Calculated properties

N substituting for O near the a-HfO$_{2}$/a-InGa$_{3}$Zn$_{2}$O$_{8}$ interface, distance from interface 1 into the amorphous InGa$_{3}$Zn$_{2}$O$_{8}$: 0.6 Å / TASK (remark: one site in one model; includes a wider rearrangement of the stack; the same calculation in HSE06 missed its lab check) / Fermi level above the amorphous InGa$_{3}$Zn$_{2}$O$_{8}$ VBM at which charge states +3 and +2 have equal formation energy 1.68 eV
interstitial O near the interface of amorphous Al2O3 on amorphous InGa3Zn2O8, 2.2 Å into the amorphous InGa3Zn2O8 from interface 1, bonded to 1 Al + 1 In + 1 Zn at charge +2, bonded to 2 Al + 1 Ga + 1 Zn at charge -2 / TASK (remark: one site in one model; a metastable level in HSE06; the glass itself may hold the carrier; includes a wider rearrangement of the stack; the defect moves or rebonds away from this site; not converged with the cell's size; the same calculation in HSE06 missed its lab check) / Fermi level above the amorphous InGa$_{3}$Zn$_{2}$O$_{8}$ VBM at which charge states +1 and 0 have equal formation energy 0.79 eV